Calculations on TeSO6 [C2/m] with hybrid DFT (HSE06) yield a calculated band gap of 2.43 eV.